{"formula": "cesium telluride (Cs₂Te₅)", "sg": "Cmcm, No. 63", "xc": "r²SCAN+rVV10", "shear modulus G [GPa]": 8, "E-modulus [GPa]": 21}
{"formula": "potassium zinc arsenide (K₄ZnAs₂)", "sg": "R3̄m, No. 166", "xc": "r²SCAN+rVV10", "shear modulus G [GPa]": 8, "E-modulus [GPa]": 21}
{"formula": "rubidium silver bromide (RbAg₂Br₃)", "sg": "Cmcm, No. 63", "xc": "r²SCAN+rVV10", "shear modulus G [GPa]": 5, "E-modulus [GPa]": 15}
{"formula": "delta-aluminum hydroxide", "xc": "r²SCAN+rVV10", "shear modulus G [GPa]": 97, "E-modulus [GPa]": 222}